Calculated properties

formula	functional	remark	energy of Ru in the substitutional position above its ground-state configuration there [eV]	energy of the Ru interstitial/interstitialcy relative to the lowest-energy Ru configuration there [eV]
ruthenium grain-boundary diffusion along the CSL Σ5 (210)[001] symmetric tilt boundary in face-centred cubic rhodium	RPBE	the same calculation in r2SCAN missed its lab check	0.00	1.08